Relaxed structures from a DFT study of Sc substituting for Cu at the Σ5 (210)[001] symmetric tilt grain boundary in fcc Cu; one Sc atom per 0.14 nm² of boundary, pulled along its normal at 0 K with the lateral lattice held, 30-site bicrystal 3.6 Å across at its narrowest with boundaries 12 Å apart

They can include metastable forms, forms that only their symmetry keeps from distorting, and reference structures, such as a clean host or a free molecule. Many lattices were held, and may come from another functional. Learned potentials proposed many of the starting structures, and made any amorphous part.

A periodic cell (28 Cu and 2 Sc atoms), relaxed in RPBE with the lattice held, which leaves a tensile stress of 8.8 GPa along z:
30
Lattice="3.6801 0 0 -1.84 4.1144 0 0 0 28.4553" pbc="T T T"
Cu -0.923 3.257 0.527
Cu 0.916 1.641 1.326
Cu 2.755 0.028 2.21
Cu -0.925 2.504 3.105
Cu 0.915 0.876 3.963
Cu 0.915 3.361 4.837
Cu 2.755 1.733 5.704
Cu 0.915 0.104 6.575
Cu 0.915 2.593 7.445
Cu 2.755 0.961 8.318
Cu -0.926 3.467 9.209
Cu 0.914 1.82 9.97
Cu 2.752 0.104 11.118
Cu 0.916 1.606 12.406
Sc -0.927 3.294 13.424
Cu 2.749 0.848 14.749
Cu 0.911 2.464 15.549
Cu -0.929 4.076 16.434
Cu 2.752 1.599 17.328
Cu 0.911 3.226 18.186
Cu 0.911 0.742 19.061
Cu -0.929 2.37 19.925
Cu 0.912 3.999 20.798
Cu 0.911 1.511 21.667
Cu -0.928 3.143 22.541
Cu 2.752 0.636 23.432
Cu 0.913 2.283 24.192
Cu -0.928 3.996 25.34
Cu 0.911 2.499 26.628
Sc 2.753 0.811 27.651

A periodic cell (28 Cu and 2 Sc atoms), relaxed in RPBE with the lattice held, which leaves a tensile stress of 9.7 GPa along z:
30
Lattice="3.6801 0 0 -1.84 4.1144 0 0 0 29.2175" pbc="T T T"
Cu -0.926 3.195 0.666
Cu 0.911 1.565 1.436
Cu 0.912 4.068 2.335
Cu -0.927 2.423 3.238
Cu 0.912 0.799 4.101
Cu 0.913 3.286 4.978
Cu 2.753 1.658 5.851
Cu 0.912 0.031 6.728
Cu 0.912 2.521 7.604
Cu 2.752 0.888 8.485
Cu -0.928 3.393 9.379
Cu 0.91 1.742 10.139
Cu 2.752 0.041 11.348
Cu 0.915 1.675 12.595
Sc -0.93 3.359 13.846
Cu 2.744 0.905 15.284
Cu 0.906 2.536 16.052
Cu 0.906 0.032 16.951
Cu 2.747 1.676 17.854
Cu 0.906 3.301 18.716
Cu 0.906 0.813 19.593
Cu -0.934 2.44 20.466
Cu 0.907 4.068 21.344
Cu 0.906 1.577 22.219
Cu -0.934 3.208 23.101
Cu 2.747 0.704 23.994
Cu 0.908 2.355 24.754
Cu -0.934 4.055 25.962
Cu 0.904 2.427 27.209
Sc 2.748 0.742 28.451

A periodic cell (28 Cu and 2 Sc atoms), relaxed in RPBE with the lattice held, which leaves a tensile stress of 10.7 GPa along z:
30
Lattice="3.6801 0 0 -1.84 4.1144 0 0 0 29.9797" pbc="T T T"
Cu -0.919 3.179 0.793
Cu 0.921 1.535 1.544
Cu 0.92 4.038 2.466
Cu -0.92 2.391 3.371
Cu 0.92 0.767 4.243
Cu 0.92 3.255 5.126
Cu 2.76 1.63 6.01
Cu 0.919 0.002 6.893
Cu 0.92 2.493 7.779
Cu 2.759 0.862 8.669
Cu -0.921 3.363 9.564
Cu 0.918 1.71 10.339
Cu 2.763 0.035 11.565
Cu 0.921 1.72 12.819
Sc -0.922 3.396 14.25
Cu 2.752 0.932 15.785
Cu 0.913 2.576 16.536
Cu 0.913 0.073 17.459
Cu 2.754 1.721 18.363
Cu 0.914 3.345 19.235
Cu 0.914 0.856 20.118
Cu -0.927 2.481 21.001
Cu 0.915 4.108 21.885
Cu 0.914 1.618 22.77
Cu -0.925 3.249 23.66
Cu 2.754 0.748 24.555
Cu 0.915 2.401 25.33
Cu -0.927 4.077 26.556
Cu 0.911 2.391 27.81
Sc 2.755 0.715 29.238

A periodic cell (28 Cu and 2 Sc atoms), relaxed in RPBE with the lattice held, which leaves a tensile stress of 11.2 GPa along z:
30
Lattice="3.6801 0 0 -1.84 4.1144 0 0 0 30.7419" pbc="T T T"
Cu -0.922 3.2 0.908
Cu 0.919 1.543 1.651
Cu 0.917 4.041 2.594
Cu -0.924 2.39 3.5
Cu 0.915 0.767 4.382
Cu 0.917 3.255 5.269
Cu 2.758 1.628 6.165
Cu 0.917 0.001 7.052
Cu 0.918 2.491 7.946
Cu 2.757 0.86 8.847
Cu -0.923 3.358 9.738
Cu 0.916 1.703 10.537
Cu 2.754 0.046 11.722
Cu 0.906 1.747 13.052
Sc -0.934 3.398 14.668
Cu 2.743 0.914 16.283
Cu 0.904 2.571 17.026
Cu 0.905 0.072 17.97
Cu 2.747 1.723 18.876
Cu 0.907 3.347 19.757
Cu 0.907 0.858 20.645
Cu -0.934 2.484 21.539
Cu 0.906 4.112 22.425
Cu 0.906 1.622 23.322
Cu -0.933 3.252 24.221
Cu 2.748 0.755 25.113
Cu 0.908 2.41 25.911
Cu -0.928 4.068 27.101
Cu 0.913 2.366 28.423
Sc 2.755 0.716 30.036

A periodic cell (28 Cu and 2 Sc atoms), relaxed in RPBE with the lattice held, which leaves a tensile stress of 10.9 GPa along z:
30
Lattice="3.6801 0 0 -1.84 4.1144 0 0 0 31.5041" pbc="T T T"
Cu -0.922 3.303 1.065
Cu 0.918 1.644 1.8
Cu 2.758 0.025 2.754
Cu -0.923 2.486 3.656
Cu 0.917 0.861 4.537
Cu 0.917 3.347 5.423
Cu 2.758 1.72 6.323
Cu 0.918 0.093 7.207
Cu 0.917 2.58 8.098
Cu 2.756 0.951 9.009
Cu -0.924 3.445 9.884
Cu 0.915 1.795 10.717
Cu 2.755 0.149 11.745
Cu 0.901 1.831 13.281
Sc -0.937 3.323 15.204
Cu 2.743 0.817 16.82
Cu 0.904 2.476 17.557
Cu -0.936 4.096 18.51
Cu 2.745 1.635 19.411
Cu 0.905 3.261 20.292
Cu 0.905 0.775 21.179
Cu -0.936 2.403 22.078
Cu 0.905 4.031 22.962
Cu 0.905 1.544 23.853
Cu -0.934 3.173 24.764
Cu 2.746 0.68 25.64
Cu 0.907 2.331 26.471
Cu -0.934 3.976 27.503
Cu 0.919 2.283 29.033
Sc 2.757 0.796 30.952

A periodic cell (28 Cu and 2 Sc atoms), relaxed in RPBE with the lattice held, which leaves a tensile stress of 9.4 GPa along z:
30
Lattice="3.6801 0 0 -1.84 4.1144 0 0 0 32.2663" pbc="T T T"
Cu 0.922 0.581 1.261
Cu 0.919 3.062 2.001
Cu 2.759 1.444 2.932
Cu -0.921 3.909 3.831
Cu 0.919 2.282 4.683
Cu 2.759 0.654 5.564
Cu -0.921 3.138 6.45
Cu 0.919 1.513 7.31
Cu 0.919 4 8.197
Cu -0.922 2.369 9.075
Cu 0.917 0.736 9.954
Cu 0.915 3.209 10.806
Cu 2.755 1.625 11.661
Cu 0.915 2.397 13.402
Sc 2.751 1.952 15.997
Cu 0.909 3.548 17.435
Cu 0.912 1.067 18.172
Cu -0.928 2.683 19.106
Cu 2.752 0.217 20.004
Cu 0.912 1.842 20.856
Cu -0.928 3.469 21.738
Cu 2.752 0.984 22.623
Cu 0.913 2.608 23.484
Cu 0.913 0.119 24.37
Cu 2.753 1.749 25.249
Cu 0.914 3.38 26.128
Cu 0.916 0.904 26.978
Cu -0.924 2.487 27.84
Cu 0.917 1.677 29.572
Sc -0.92 2.182 32.088

A periodic cell (28 Cu and 2 Sc atoms), relaxed in RPBE with the lattice held, which leaves a tensile stress of 11.2 GPa along z:
30
Lattice="3.6801 0 0 -1.84 4.1144 0 0 0 31.123" pbc="T T T"
Cu -0.92 3.227 0.972
Cu 0.919 1.568 1.714
Cu 0.919 4.064 2.663
Cu -0.922 2.412 3.568
Cu 0.918 0.787 4.451
Cu 0.918 3.274 5.34
Cu 2.76 1.647 6.24
Cu 0.919 0.021 7.126
Cu 0.918 2.509 8.023
Cu 2.759 0.879 8.93
Cu -0.921 3.374 9.814
Cu 0.917 1.721 10.628
Cu 2.764 0.072 11.757
Cu 0.906 1.774 13.162
Sc -0.934 3.383 14.901
Cu 2.745 0.884 16.534
Cu 0.905 2.543 17.276
Cu 0.905 0.048 18.228
Cu 2.746 1.699 19.13
Cu 0.907 3.323 20.015
Cu 0.906 0.837 20.903
Cu -0.934 2.464 21.804
Cu 0.907 4.091 22.69
Cu 0.907 1.603 23.587
Cu -0.933 3.233 24.493
Cu 2.749 0.737 25.379
Cu 0.909 2.391 26.192
Cu -0.932 4.042 27.317
Cu 0.917 2.339 28.725
Sc 2.758 0.729 30.463

A periodic cell (28 Cu and 2 Sc atoms), relaxed in RPBE with the lattice held, which leaves a tensile stress of 11.1 GPa along z:
30
Lattice="3.6801 0 0 -1.84 4.1144 0 0 0 31.3135" pbc="T T T"
Cu -0.915 3.255 1.007
Cu 0.926 1.593 1.744
Cu 0.924 4.088 2.697
Cu -0.917 2.436 3.601
Cu 0.923 0.812 4.486
Cu 0.923 3.299 5.373
Cu 2.764 1.67 6.273
Cu 0.925 0.043 7.159
Cu 0.924 2.531 8.054
Cu 2.763 0.901 8.964
Cu -0.917 3.397 9.844
Cu 0.922 1.745 10.667
Cu 2.762 0.098 11.743
Cu 0.906 1.805 13.219
Sc -0.933 3.363 15.05
Cu 2.745 0.859 16.681
Cu 0.906 2.52 17.422
Cu 0.906 0.026 18.376
Cu 2.747 1.679 19.279
Cu 0.908 3.304 20.163
Cu 0.908 0.818 21.051
Cu -0.934 2.445 21.952
Cu 0.907 4.073 22.839
Cu 0.907 1.586 23.734
Cu -0.932 3.216 24.642
Cu 2.748 0.721 25.524
Cu 0.91 2.375 26.346
Cu -0.933 4.025 27.446
Cu 0.925 2.328 28.889
Sc 2.764 0.751 30.687
